Formula; Space group; System; Functional; Remark; Result
a free-standing (101) film of 5 cation layers cut from tetragonal (P42/nmc) ZrO2; -; indexed on a 3.6 × 3.6 × 5.2 Å cell, at +3% biaxial strain, bare; r2SCAN+rVV10; "not checked against measurements; it may have no barrier to the lower form; only metastable"; "surface energy (mean of both faces, relative to the equally strained crystal) 1.59 J/m²; energy relative to the bulk monoclinic (P21/c) phase without strain 579.2 meV per cation; energy above the lowest structure found for this film 12 meV per cation; magnitude of the difference between its faces' vacuum levels 0.00 eV"
α-cristobalite SiO2(101) with 4.9 single silanols per nm²; -; "reaction O-SiMe3* + H → O-SiMe2(CH2)* + H2 (hydrogen abstraction by a radical; following O-H* + SiMe3(NMe2) → O-SiMe3* + HNMe2; the grafted Si is bonded to one O of the surface), 1.63 nm² cell"; r2SCAN+rVV10; not checked against measurements; "activation barrier (from the adsorbed state) 0.23 eV; transition-state energy (relative to the separated reactants) 0.19 eV; reverse barrier (from the adsorbed products) 0.43 eV; overall barrier (largest rise from any state to a later one, desorption included) 0.23 eV"
clean α-Al2O3(0001) surface; -; "N atom (bonded to 2 C and W, and to Al of the surface; one of 2 alike) of intact adsorbed W(NtBu)2(NMe2)2, adsorbed at a surface density of 0.73 × 10¹⁴ per cm²"; r2SCAN+rVV10; -; "shortest bond length N-C 1.47 Å; longest bond length N-C 1.48 Å; bond length N-W 2.20 Å; bond length N-Al (to the surface) 1.90 Å; height above the adsorbate-free surface's top heavy atom 2.1 Å"
3C-SiC; -; O-vacancy pair (OC–VSi), 3C polytype, charge 0, spin 1, about C3v symmetry, nucleus: Si with 4 C at 1.83 to 1.91 Å, 1.83 Å from the atom with the most spin, mean of 6 alike; DD-PBE0 on HSE06 geometries; the isotropic part lacks core polarization; "isotropic ²⁹Si hyperfine coupling a 9.93 MHz; axial ²⁹Si hyperfine coupling b (A∥ = a + 2b) -0.51 MHz"
B/P co-doped amorphous silica (3 B and 2 P per 14 Si, Si28B6P4O75 supercell); -; reaction B-O + NH3 → B-NH2 + H-O of one molecule with one B-O bond, B–O scission at a site chosen as representative, 1.37 Å bond, target B bound to 3 O, leaving-group O shared by 1 B and 1 Si with a bridging angle of 138°; PBE0-D3(BJ) on r2SCAN+rVV10 geometries; "the same calculation in r2SCAN+rVV10 missed its lab check on reaction energies; the glass is a bond-switching model"; reaction energy (from the free gas and the empty glass, negative if favourable) 0.27 eV
aqueous oxidation of the Si-C bond of Si(OH)3-CH2SiH3 (a cluster model of SiC or SiCO) by H2O2; -; 3 extra explicit H2O, [etchant] = 1 M, multistep oxidation pathway; LC-ωPBE-D3(BJ)/SMD//B3LYP-D4; "this method missed its lab check; the change with temperature is unreliable"; log10 of the Eyring rate per bond in s⁻¹ (80 °C, 1 mol/L of etchant) -16.1
polar orthorhombic (Pca21) Hf0.5Zr0.5O2 with Lu on 6.25% of the cation sites and Ta on 6.25% of the cation sites; -; stress-free, one quasi-random Hf14Zr14Lu2Ta2O64 cell; r2SCAN+rVV10; -; "mean static permittivity (at fixed strain) 23.1; static permittivity along the long axis a (at fixed strain) 20.4; static permittivity along b (at fixed strain) 25.3; static permittivity along the polar axis c (at fixed strain) 23.8"
amorphous In-Ga oxide (In:Ga = 1:5); -; "Ga atom (neighbours O at 1.85, 1.86, 1.87 and 1.88 Å; nearest metal Ga at 2.73 Å; 3.91 Å from the defect) at an O vacancy (charge +1; the missing O was bonded to 1 In and 2 Ga; nearest metals Ga at 1.5 Å, Ga at 2.5 Å, In at 2.6 Å, In at 3.4 Å and Ga at 3.6 Å)"; LAK on r2SCAN geometries; "not checked against measurements; a learned potential made the glass; the isotropic part lacks core polarization; this form is never the stable one in HSE06"; "isotropic ⁶⁹Ga hyperfine coupling 98.0 MHz; principal ⁶⁹Ga hyperfine value (smallest in size) 94.0 MHz; principal ⁶⁹Ga hyperfine value (middle in size) 95.0 MHz; principal ⁶⁹Ga hyperfine value (largest in size) 104 MHz"
symmetric Σ21 (541) [-111] tilt boundary in FCC Cu; -; -; DFT (r2SCAN); not checked against measurements; work of separation 2.90 J/m²
an adlayer of SiCl on Si-terminated TaSi2(10-12); -; 1.53 nm² cell; optB88-vdW//rev-vdW-DF2; not checked against measurements; "mean formation energy per adsorbate (0.7 per nm², against SiH4(g), HCl(g) and H2(g)) -1.46 eV; mean formation energy per adsorbate (2.6 per nm², against SiH4(g), HCl(g) and H2(g)) -1.50 eV; mean formation energy per adsorbate (3.9 per nm², against SiH4(g), HCl(g) and H2(g)) -1.51 eV; mean formation energy per adsorbate (7.9 per nm², against SiH4(g), HCl(g) and H2(g)) -1.26 eV; mean formation energy per adsorbate (8.5 per nm², against SiH4(g), HCl(g) and H2(g)) -1.17 eV; mean formation energy per adsorbate (11.8 per nm², against SiH4(g), HCl(g) and H2(g)) -0.78 eV"
Si-Si bond-breaking attack of HF2⁻(aq) on the SiH2(OH)-SiF3 cluster model of silicon; -; with 3 extra explicit water molecules and 1 M etchant, via an associative route; LC-ωPBE-D3(BJ)/SMD//B3LYP-D4; this method missed its lab check; "Gibbs energy of the reactant complex relative to the separated reactants (25 °C) 12.7 kJ/mol; Gibbs energy of the first transition state relative to the separated reactants (Si-F forms, 25 °C) 29.9 kJ/mol; Gibbs energy of the first intermediate relative to the separated reactants (adduct, 25 °C) 12.6 kJ/mol; Gibbs energy of the second transition state relative to the separated reactants (Si-Si breaks, 25 °C) 30.0 kJ/mol; Gibbs energy of the second intermediate relative to the separated reactants (with the bond broken and a new group on the center, 25 °C) 29.4 kJ/mol; Gibbs energy of the third transition state relative to the separated reactants (Si-F forms and H transfer, 25 °C) 44.9 kJ/mol"
Ge(100)-(2×1):H with one H bonded to each Ge of every dimer; -; "band of the symmetric N-C stretch of CH3 bonded to N (mixed with the rock of CH3 bonded to N; 3 modes per cell) at the reacting site after the step Ge-H* + Hf(NMe2)4 → Ge-Hf(NMe2)3* + HNMe2, A_cell = 1.3 nm²"; DFT (PBEsol); "not checked against measurements; the product may have lower forms"; infrared intensity (per cell, field normal to the surface) 16 km/mol
wurtzite AlN with Mg on 25% of the cation sites and Zr on 25% of the cation sites, with the dopants filling whole columns along c; -; stress-free, Al24Mg12Zr12N48 cell, single domain; DFT (PBEsol); not checked against measurements; "piezoelectric constant e33 2.99 C/m²; piezoelectric constant e31 -0.85 C/m²; piezoelectric constant e15 -0.23 C/m²; piezoelectric constant e31,f of a clamped film -2.77 C/m²"
tetragonal SnO; -; oxygen divacancy (VO–VO), charge state +2; DFT (r2SCAN); the vacancy's electrons may be shared out unevenly; "Bader charge of O (mean over 2 atoms 4.9 Å from the defect's centre) -1.31 e; Bader charge of O (mean over 2 atoms 5.0 Å from the defect's centre) -1.31 e"
isolated Co adatom on F-terminated Si(100)-(2×1) (one F per dimer atom); -; surface reactions not excluded; rev-vdW-DF2; "the same calculation in r2SCAN+rVV10 missed its lab check; an atom lies within the surface; it reacts with the surface, and a lower structure may well be missing"; binding energy against the free atom (positive if bound) 4.21 eV
ZnGaInO4; P2/m; O-O pair (O(i)–O(i)), cations ordered, energetically most favourable configuration at each charge; DD-r2SCAN; not checked against measurements; "lowest principal value of the elastic dipole (positive if it expands the crystal) (charge -2, Fermi level at the valence band top) 10.7 eV; middle principal value of the elastic dipole (positive if it expands the crystal) (charge -2, Fermi level at the valence band top) 23.1 eV; highest principal value of the elastic dipole (positive if it expands the crystal) (charge -2, Fermi level at the valence band top) 24.3 eV"
Hf2Ni3Si4; Cmce; r2SCAN structure, axes a < c < b; DFT (r2SCAN); -; ballistic conductance per area (across the (111) plane) 0.420 ×10¹⁵ S/m²
cubic Sc2O3; Ia-3; interstitial Li; DD-RSH-CAM; -; "distance from the Li atom to its nearest neighbour, O (charge +1) 1.76 Å; distance from the Li atom to its nearest neighbour, O (charge 0) 1.76 Å"
reaction Al(N(CH3)2)2(EtCp)* → Al(N(CH3)2)2* + (EtCp)* on Al-terminated RuAl(100); -; -; r2SCAN+rVV10//rev-vdW-DF2; this method puts whole depositions too far uphill; reaction energy (each species adsorbed separately) 0.28 eV
bare TiN(100) slab; -; pentakis(dimethylamido)tantalum adsorbed, slab cell with a surface area of 1.16 nm²; transition-state theory on optB88-vdW//r2SCAN+rVV10; "not checked against measurements; crowded by its periodic images"; "Arrhenius activation energy of molecular desorption (250 °C) 1.67 eV; log10 of the rate constant of molecular desorption in s⁻¹ (150 °C) 3.8; log10 of the rate constant of molecular desorption in s⁻¹ (250 °C) 7.6; log10 of the rate constant of molecular desorption in s⁻¹ (350 °C) 10.2; log10 of the rate constant of molecular desorption in s⁻¹ (450 °C) 12.0"
lone rhenium (Re) atom on free-standing monolayer h-BN with a six-atom vacancy cluster forming one ring; -; as-landed position, N_sheet = 66 with PBC; r2SCAN+rVV10; -; "highest filled level relative to the vacuum (on the atom's side) -5.16 eV; lowest empty level relative to the vacuum (on the atom's side) -3.63 eV"
Mo(110) (clean surface); -; Cl atom (bonded to Si, and to Mo of the surface) of intact adsorbed SiMe3Cl, adsorbed at a surface density of 0.89 × 10¹⁴ per cm²; r2SCAN+rVV10; at best metastable, as a reacted form is lower; "bond length Cl-Si 2.14 Å; bond length Cl-Mo (to the surface) 2.65 Å; height above the adsorbate-free surface's top heavy atom 2.7 Å"
polar o-phase (Pca21) ZrO2 containing uncompensated O vacancies at a site concentration of 6.25%; -; unclamped Zr32O60 supercell, homogeneous polarization inversion via centrosymmetric Pbcm, O shifting across the cation planes; r2SCAN+rVV10; "this method missed its lab check; real films switch at far lower fields"; "intrinsic coercive field from the path's steepest slope (forward) 10.1 MV/cm; intrinsic coercive field from the path's steepest slope (backward) 9.9 MV/cm"
H interstitial in 1:3:6 (In:Ga:Zn) amorphous In-Ga-Zn oxide; -; structure 6, 154 atoms per cell; HSE06 (relaxed in HSE06); "a learned potential made the glass; the activation energy is too high, to judge by measurements"; long-range migration barrier from the deepest site (charge +1) 1.10 eV